Simulation summary

1. gaseous Fe(C6H6), name: (benzene)iron: r2SCAN-D4//ωB97X-D3(BJ) (remark: not checked against measurements; a structure keeps a stray imaginary mode) IP_ad 6.04 eV
2. gaseous PtCl4, name: platinum tetrachloride: ωB97M-V//ωB97X-D3(BJ) (remark: not checked against measurements; a ground state's spin is unsure) adiabatic IE with rearrangement upon ionization 10.24 eV
3. gaseous SbCl3(PH3), name: trichloro(phosphine)antimony: ωB97M-V//ωB97X-D3(BJ) (remark: not checked against measurements; DFT may falsely share the charge between the ion's pieces) first adiabatic ionization energy (cation fragmented but still loosely held together) 9.01 eV
4. gaseous GeFCl, name: chlorofluorogermylene: r2SCAN-D4//ωB97X-D3(BJ) (remark: not checked against measurements) IP_ad 10.59 eV, vertical electron affinity (VEA) 0.99 eV, EA_ad 1.21 eV, negative-ion vertical detachment energy 1.40 eV
5. gaseous Zn(CH2SiMe3)Cl, name: chloro(trimethylsilylmethyl)zinc: B2GP-PLYP-D3(BJ)//ωB97X-D3(BJ) (remark: not checked against measurements) IP_ad 9.15 eV, EA_ad 0.34 eV, negative-ion vertical detachment energy 1.38 eV
6. gaseous SCl, name: sulfur monochloride: B2GP-PLYP-D3(BJ)//ωB97X-D3(BJ) IP_ad 9.52 eV, EA_ad 2.41 eV
7. gaseous HfF3(AsH3), name: (arsine)trifluorohafnium: ωB97M-V//ωB97X-D3(BJ) (remark: not checked against measurements) IP_ad 6.07 eV
8. gaseous AlH2(NiPr2), name: (diisopropylamido)dihydridoaluminium: r2SCAN-D4//ωB97X-D3(BJ) (remark: not checked against measurements) IP_ad 7.35 eV
9. gaseous WF2Cl, name: chlorodifluorotungsten: B2GP-PLYP-D3(BJ)//ωB97X-D3(BJ) (remark: not checked against measurements; a ground state's spin is unsure) IP_ad 8.33 eV
10. gaseous Mn(CO)4, name: tetracarbonylmanganese: PBE0-D3(BJ)//ωB97X-D3(BJ) (remark: a ground state's spin is unsure) IP_ad 7.07 eV
11. gaseous SiF(NEt2), name: (diethylamido)fluorosilicon: ωB97M-V//ωB97X-D3(BJ) (remark: not checked against measurements) IP_ad 8.51 eV
12. gaseous Pt(CO)2(OH2), name: aquadicarbonylplatinum: r2SCAN-D4//ωB97X-D3(BJ) (remark: not checked against measurements; a structure keeps a stray imaginary mode) IP_ad 8.05 eV
13. gaseous Rh(acac)2, name: bis(acetylacetonato)rhodium: PBE0-D3(BJ)//ωB97X-D3(BJ) (remark: not checked against measurements; a ground state's spin is unsure) IP_ad 7.34 eV
14. gaseous BCl2(NEtMe), name: dichloro(ethylmethylamino)borane: ωB97M-V//ωB97X-D3(BJ) (remark: not checked against measurements) IP_ad 8.98 eV
15. gaseous Co(NMe2), name: (dimethylamido)cobalt: CCSD(T)//ωB97X-D3(BJ) (remark: not checked against measurements; a ground state's spin is unsure) IP_ad 6.81 eV, vertical electron affinity (VEA) 0.92 eV, EA_ad 1.02 eV
16. gaseous CClBr2, name: dibromochloromethyl radical: r2SCAN-D4//ωB97X-D3(BJ) IP_ad 7.87 eV
17. gaseous GaBr3, name: gallium tribromide: r2SCAN-D4//ωB97X-D3(BJ) (remark: not checked against measurements) IP_ad 10.20 eV, vertical electron affinity (VEA) 0.82 eV, EA_ad 2.13 eV, negative-ion vertical detachment energy 3.21 eV
18. gaseous B(CH2Ph)Cl2, name: (benzyl)dichloroborane: r2SCAN-D4//ωB97X-D3(BJ) IP_ad 8.46 eV
19. gaseous ScEt2, name: diethylscandium: ωB97M-V//ωB97X-D3(BJ) (remark: not checked against measurements) adiabatic IE with rearrangement upon ionization 5.25 eV
20. gaseous GeHI, name: iodogermylene: r2SCAN-D4//ωB97X-D3(BJ) (remark: not checked against measurements) IP_ad 8.78 eV, EA_ad 1.66 eV
21. gaseous TaCl4(NHtBu), name: (tert-butylamido)tetrachlorotantalum: PBE0-D3(BJ)//ωB97X-D3(BJ) (remark: not checked against measurements; the ion is at best metastable) IP_ad 8.49 eV
22. gaseous GaHEt2, name: diethylhydridogallium: r2SCAN-D4//ωB97X-D3(BJ) (remark: not checked against measurements) IP_ad 8.06 eV
23. gaseous VBr, name: vanadium monobromide: CCSD(T)//ωB97X-D3(BJ) (remark: not checked against measurements) IP_ad 7.35 eV, vertical electron affinity (VEA) 1.27 eV
24. gaseous SnCl(OMe2), name: chloro(dimethyl ether)tin: ωB97M-V//ωB97X-D3(BJ) (remark: not checked against measurements) IP_ad 6.04 eV
25. gaseous GaH3, name: gallium trihydride: CCSD(T)//ωB97X-D3(BJ) (remark: not checked against measurements) first adiabatic ionization energy (cation fragmented but still loosely held together) 10.29 eV, vertical electron affinity (VEA) 0.18 eV, EA_ad 0.30 eV, negative-ion vertical detachment energy 0.82 eV
26. gaseous CoBr, name: cobalt monobromide: ωB97M-V//ωB97X-D3(BJ) (remark: not checked against measurements) IP_ad 8.64 eV, vertical electron affinity (VEA) 1.28 eV
27. gaseous In(MeCp), name: (methylcyclopentadienyl)indium: B2GP-PLYP-D3(BJ)//ωB97X-D3(BJ) (remark: not checked against measurements; a structure keeps a stray imaginary mode) IP_ad 7.48 eV
28. gaseous PdF3, name: palladium trifluoride: r2SCAN-D4//ωB97X-D3(BJ) (remark: not checked against measurements; a ground state's spin is unsure) IP_ad 12.29 eV
29. gaseous TiCl2Br, name: bromodichlorotitanium: PBE0-D3(BJ)//ωB97X-D3(BJ) (remark: not checked against measurements) IP_ad 8.87 eV, vertical electron affinity (VEA) 1.74 eV, EA_ad 2.12 eV, negative-ion vertical detachment energy 2.57 eV
30. gaseous GaH2Br, name: bromodihydridogallium: B2GP-PLYP-D3(BJ)//ωB97X-D3(BJ) (remark: not checked against measurements) IP_ad 10.11 eV, vertical electron affinity (VEA) 0.21 eV, EA_ad 0.76 eV, negative-ion vertical detachment energy 1.73 eV
31. gaseous PtF6, name: platinum hexafluoride: r2SCAN-D4//ωB97X-D3(BJ) (remark: not checked against measurements) IP_ad 12.88 eV, vertical electron affinity (VEA) 5.86 eV, EA_ad 6.11 eV, negative-ion vertical detachment energy 6.21 eV
32. gaseous La(SiH3)2, name: bis(silyl)lanthanum: ωB97M-V//ωB97X-D3(BJ) (remark: not checked against measurements) adiabatic IE with rearrangement upon ionization 5.18 eV